Simulation summary

LaTaP2Cl2 (space group R-3m)
functional: PET-OMat-S (machine-learned potential)
isotropic shear modulus μ (Hill approximation): 10.34 GPa
Hill Young's modulus EH: 29.39 GPa
elastic constant C11: 82.04 GPa
elastic constant C12: 74.62 GPa
elastic constant C13: 47.73 GPa
elastic constant C33: 72.30 GPa